When a neutral Si-site vacancy (V_{Si}) (site 4 of 4) in GeSi2 in Amm2 (germanium-rich, 36 atoms/cell) is calculated with DFT (r2SCAN), the formation energy is 3.37 eV.